Formula	Symmetry	Functional	⟨V_Bader⟩(Tl) [Å^3]	⟨V_Bader⟩(Pt) [Å^3]	⟨V_Bader⟩(S) [Å^3]
Tl2PtS2	Pbam	DFT (r2SCAN)	27.6	19.4	23.6